Calculated properties

SevenNet-l3i5 (machine-learned potential) run on CdInSbSe (R3m) finished: isotropic shear modulus μ (Hill approximation) = 12.86 GPa, Young's modulus (Voigt–Reuss–Hill average) = 34.91 GPa, elastic stiffness constant C11 = 59.64 GPa, elastic stiffness constant C12 = 32.75 GPa, elastic stiffness constant C13 = 29.25 GPa, elastic stiffness constant C33 = 64.58 GPa
MACE-MPA-0 (machine-learned potential) run on Ti3ReNi2 (P4/mmm) finished: isotropic shear modulus μ (Hill approximation) = 51.90 GPa, Young's modulus (Voigt–Reuss–Hill average) = 139.8 GPa, elastic stiffness constant C11 = 256.5 GPa, elastic stiffness constant C12 = 141.8 GPa, elastic stiffness constant C13 = 109.8 GPa, elastic stiffness constant C33 = 174.4 GPa